We ran rev-vdW-DF2 on the reaction cyclo[C(CH3)(SiCl2)CHCHCHCH]* → cyclo[C(CH3)(SiCl)CHCHCHCH]* + Cl* on Sc/Si-terminated ScSi(010) (axes c < a < b) (remark: the saddle is mainly another motion than the bond's breaking; further bonds break past the saddle) and found that its stretched Si-Cl bond length in the TS geometry (bond breaking) is 2.32 Å, its abs(ν_imag) at the TS, rigid slab is 48 1/cm and its net adsorbate charge at the transition state from Bader analysis is -1.12 e.